First-principles data

We ran RPBE on rescaled r2SCAN geometries on a free-standing 1.11 nm thick (0001) film of MoP (P-6m2) (7 atomic layers, both faces Mo-terminated, 300 K, current along [1-100]) (remark: not checked against measurements) and found that its ballistic-limit G/W is 9.44 G₀/nm, its Sharvin conductance per unit cross section GSh/A is 0.653 ×10¹⁵ S/m², its ballistic G/A as a fraction of the bulk value is 1.09 and its conductivity relative to bulk at the same constant relaxation time is 0.555.

We ran DFT-r2SCAN on a free-standing 0.64 nm thick (0001) film of Ru (P63/mmc) (3 atomic layers, with 7.9 Cl atoms/nm² adsorbed in an ordered layer on the top face, 300 K, current along [1-100]) (remark: not checked against measurements; the adsorbed atoms are so close that they probably repel and overlap) and found that its ballistic-limit G/W is 11.9 G₀/nm, its Sharvin conductance per unit cross section GSh/A is 1.44 ×10¹⁵ S/m², its ballistic G/A as a fraction of the bulk value is 1.02, its conductivity relative to bulk at the same constant relaxation time is 0.879 and its ballistic conductance normalized to the clean-film value in the same crystallographic direction is 0.903.

We ran RPBE on rescaled r2SCAN geometries on a freestanding (100) thin film (t = 1.16 nm) of Ir (#225) (thickness: 6 atomic layers, top-side adsorbate: ordered N at 6.7 atoms/nm², temperature: 300 K, transport direction: [001]) (remark: not checked against measurements) and found that its ballistic-limit G/W is 20.3 G₀/nm, its Sharvin conductance per unit cross section GSh/A is 1.35 ×10¹⁵ S/m², its ballistic G/A as a fraction of the bulk value is 0.671, its conductivity relative to bulk at the same constant relaxation time is 0.411 and its ballistic conductance normalized to the clean-film value in the same crystallographic direction is 0.788.

When a freestanding (110) thin film (t = 0.38 nm) of CoSi2 (#225) (2 atomic layers thick, [001] transport direction, T = 300 K) is calculated with DFT-r2SCAN (remark: not checked against measurements), the ballistic-limit G/W is 3.02 G₀/nm, the Sharvin conductance per unit cross section GSh/A is 0.623 ×10¹⁵ S/m², the ballistic G/A as a fraction of the bulk value is 0.786 and the conductivity relative to bulk at the same constant relaxation time is 0.402.

When a free-standing 1.8 nm thick (111) film of RhAl (Pm-3m) (21 atomic layers, both faces Al-terminated, 300 K, current along [1-21]) is calculated with RPBE on rescaled r2SCAN geometries (remark: not checked against measurements), the Sharvin conductance per unit width with EF shifted by -0.2 eV is 9.71 G₀/nm, the Sharvin conductance per unit width with EF shifted by -0.1 eV is 10.5 G₀/nm, the Sharvin conductance per unit width with EF shifted by +0.1 eV is 10.2 G₀/nm and the Sharvin conductance per unit width with EF shifted by +0.2 eV is 9.08 G₀/nm.

When a free-standing 1.4 nm thick (110) film of Ta (Im-3m) (6 atomic layers, 300 K, current along [001]) is calculated with PBEsol + non-self-consistent spin-orbit coupling on rescaled r2SCAN geometries (remark: not checked against measurements), the ballistic-limit G/W is 30.0 G₀/nm, the Sharvin conductance per unit cross section GSh/A is 1.67 ×10¹⁵ S/m², the ballistic G/A as a fraction of the bulk value is 0.896 and the conductivity relative to bulk at the same constant relaxation time is 0.796.

When a freestanding (001) thin film (t = 0.64 nm) of TiSi2 (#70) (axes a, b, c in increasing length, film of 3 atomic layers with an ordered Cl adsorbate layer of 5.1 atoms per nm² on top, conduction along [1-10] at 300 K) is calculated with RPBE on rescaled r2SCAN geometries (remark: not checked against measurements), the Sharvin conductance per unit width with EF shifted by -0.2 eV is 3.28 G₀/nm, the Sharvin conductance per unit width with EF shifted by -0.1 eV is 4.09 G₀/nm, the Sharvin conductance per unit width with EF shifted by +0.1 eV is 5.02 G₀/nm and the Sharvin conductance per unit width with EF shifted by +0.2 eV is 5.31 G₀/nm.

We ran PBEsol on rescaled r2SCAN geometries on a freestanding (110) thin film (t = 0.99 nm) of Al2Cu (#140) (9 atomic planes, both surfaces truncated at the Al plane 1.35 Å above the next Al plane, ordered array of 4.9 N adatoms per nm² on the upper surface, current in the [1-1-1] direction at 300 K) (remark: not checked against measurements) and found that its ballistic-limit G/W is 6.99 G₀/nm, its Sharvin conductance per unit cross section GSh/A is 0.546 ×10¹⁵ S/m², its ballistic G/A as a fraction of the bulk value is 0.556, its conductivity relative to bulk at the same constant relaxation time is 0.336 and its ballistic conductance normalized to the clean-film value in the same crystallographic direction is 0.564.

We ran RPBE on rescaled r2SCAN geometries on a freestanding (100) thin film (t = 1.94 nm) of AlRu (#221) (thickness 13 atomic layers, two Al-terminated surfaces, T = 300 K, I ∥ [010]) (remark: not checked against measurements) and found that its Sharvin conductance per unit width with EF shifted by -0.2 eV is 30.6 G₀/nm, its Sharvin conductance per unit width with EF shifted by -0.1 eV is 28.1 G₀/nm, its Sharvin conductance per unit width with EF shifted by +0.1 eV is 21.9 G₀/nm and its Sharvin conductance per unit width with EF shifted by +0.2 eV is 18.2 G₀/nm.

We ran RPBE on rescaled r2SCAN geometries on a freestanding (100) thin film (t = 0.72 nm) of NiSi2 (#225) (thickness 5 atomic layers, two Si-terminated surfaces, T = 300 K, I ∥ [011]) (remark: not checked against measurements) and found that its ballistic-limit G/W is 9.19 G₀/nm, its Sharvin conductance per unit cross section GSh/A is 0.975 ×10¹⁵ S/m², its ballistic G/A as a fraction of the bulk value is 1.64 and its conductivity relative to bulk at the same constant relaxation time is 1.99.

When a freestanding (110) thin film (t = 1.41 nm) of Nb (#229) (6 atomic layers thick, [001] transport direction, T = 300 K) is calculated with PBEsol + non-self-consistent spin-orbit coupling on rescaled r2SCAN geometries (remark: not checked against measurements), the ballistic-limit G/W is 30.5 G₀/nm, the Sharvin conductance per unit cross section GSh/A is 1.70 ×10¹⁵ S/m², the ballistic G/A as a fraction of the bulk value is 0.859 and the conductivity relative to bulk at the same constant relaxation time is 0.770.

We ran PBEsol on rescaled r2SCAN geometries on a free-standing 0.59 nm thick (101) film of MoSi2 (I4/mmm) (6 atomic layers, both faces Si-terminated and cut 0.99 Å above the next Mo layer, with 7.4 F atoms/nm² adsorbed in an ordered layer on the top face, 300 K, current along [1-1-1]) (remark: not checked against measurements) and found that its Sharvin conductance per unit width with EF shifted by -0.2 eV is 2.28 G₀/nm, its Sharvin conductance per unit width with EF shifted by -0.1 eV is 2.63 G₀/nm, its Sharvin conductance per unit width with EF shifted by +0.1 eV is 2.70 G₀/nm and its Sharvin conductance per unit width with EF shifted by +0.2 eV is 2.34 G₀/nm.